Calculated properties

| Compound | Symmetry | System | Theory | Remark | Result |
|---|---|---|---|---|---|
| rhombohedral intermetallic Li₅Tl₂ | R3̄m | substitutional Ag impurity at the Tl site, 1 out of 8 | r2SCAN+rVV10 | doubtful: it includes the strain energy of another functional's geometry | ΔE_sub 0.58 eV |
| rhombohedral Al₄NP₃ | R3m | (112̄0) surface, 5.5 Å thick film | DFT-LDA | - | valence band maximum below the vacuum level 5.59 eV |
| orthorhombic magnesium copper vanadium oxide (MgCuVO₄) | Cmcm | substitutional S impurity at the O site (4-fold site), 1 out of 16 | HISS | - | computed widest band gap in the vicinity of the Fermi level 2.731 eV; computed HOMO-LUMO gap 2.731 eV |
| lithium tungsten oxide(IV) | - | (100) surface, 9.8 Å thick film | sX-LDA | - | valence band maximum below the vacuum level 7.17 eV |
| hexagonal intermetallic Ca₂VIr₃ | P6₃/mmc | substitutional Ti impurity at the vanadium site, 1 out of 6 | r2SCAN meta-GGA | - | ΔE_sub -0.75 eV |
| Ba4Mg3Ag | P4/mmm | (110) surface, 8.9 Å film | r2SCAN meta-GGA | - | surface energy per unit area 0.46 J m⁻² |
| tetragonal sodium thallium oxide (NaTlO₂) | I4₁/amd | (101) surface, 8.5 Å thick film | DFT-LDA | doubtful: it includes the strain energy of another functional's geometry | surface energy per unit area 0.66 J m⁻² |
| In4Au3SnBi | P3m1 | Zn substituting for In (site 4 of 4), 1 in 16 | HSE06 hybrid DFT | - | ΔE_sub 0.19 eV |
| orthorhombic intermetallic FeAl₆ | Cmcm | substitutional Sn impurity at the Fe site, 1 out of 4 | r2SCAN+rVV10 | - | density of states N(E) averaged over approximately EF ± 0.4 eV 0.403 states/eV per atom |
| trigonal germanium(IV) nitride | P31c | substitutional Nb impurity at the Ge site (site 2 of 2), 1 out of 12 | r2SCAN meta-GGA | - | lattice parameter a 8.319 Å; lattice parameter c 5.976 Å; avg. dopant–NN distance (4 neighbors) 1.976 Å; relative change in mean atomic volume 2.915 % |
| PtPd8Sn2 | Immm | - | MACE-MPA-0 (machine-learned potential) | - | lowest zone-centre optic mode frequency (negative when imaginary) 52.54 cm^-1 |
| monoclinic cadmium zinc oxide (CdZn₂O₃) | Cc | neutral missing Cd atom, supercell size: 36 atoms | r2SCAN+rVV10 | - | M_tot per cell 1.919 Bohr magnetons; maximum site-projected spin moment 0.267 Bohr magnetons |
| monoclinic InGa₇P₆Sb₂ | Pm | substitutional Ge impurity at the Sb site (next to 3 Ga and 1 In), 1 out of 4 | HSE06 hybrid DFT | doubtful: it includes the strain energy of another functional's geometry | ΔE_sub 0.70 eV |
| tetragonal intermetallic Mg₁₂AuIn₃ | P4/mmm | neutral interstitial Ar, 32-atom cell, chemical potentials of the pure elements | PET-OMat-S (machine-learned potential) | - | formation energy 3.11 eV |
| monoclinic Cd₄ZnS₃Se₂ | Cm | (010) surface, 6.2 Å thick film | r2SCAN meta-GGA | - | surface energy per unit area 0.44 J m⁻² |
| triclinic barium tungsten nitride (BaWN₃) | P1 | substitutional C impurity at the N site (site 6 of 6), dopant: C, 16.7% | r2SCAN meta-GGA | - | lattice parameter a 3.782 Å; b 6.551 Å; lattice parameter c 6.904 Å; average distance from the impurity site to its closest neighbour 1.346 Å; relative change in mean atomic volume 1.950 % |
| CsMnBr3 | P63/mmc | - | PBEsol+DMFT | not the ground state | largest long-lived d-shell local moment in the paramagnetic state 4.862 Bohr magnetons; largest instantaneous d-electron local moment 4.875 Bohr magnetons |
| hexagonal ordered GaTe₀.₅Se₀.₅ | P6̄m2 | neutral missing Se atom, 32-atom cell, chemical potentials of the pure elements | r2SCAN+D4 | doubtful: it includes the strain energy of another functional's geometry | formation energy 3.34 eV |
| AlB2-type CrB2 | P6/mmm | (10-11) surface, 7.7 Å film | TM | doubtful: it includes the strain energy of another functional's geometry | surface energy per unit area 2.02 J m⁻² |
| cubic intermetallic ScPd₂Ga | Fm3̄m | (110) surface, 20.0 Å thick film | r2SCAN meta-GGA | - | work function φ 3.97 eV |
| rhombohedral CaZnSbH | R3̄m | (112̄0) surface, 4.3 Å thick film | r2SCAN meta-GGA | - | computed electronic band gap 2.02 eV |
| 3R-cuprous aluminate | - | substitutional Fe impurity at the Al site, 1 out of 16 | DFT (PBEsol) | - | M_tot per cell 5 Bohr magnetons; maximum site-projected spin moment 3.811 Bohr magnetons |
| tetragonal intermetallic PtAgCu₃ | I4mm | neutral Pt antisite on the Cu site (next to 9 Cu and 4 Pt), supercell size: 25 atoms | HISS | - | density of states N(E) averaged over approximately EF ± 0.4 eV 0.286 states/eV per atom |
| Hg2Zn2S3Te | P3m1 | - | Stillinger-Weber (force field) | - | lowest zone-centre optic mode frequency (negative when imaginary) 35.05 cm^-1 |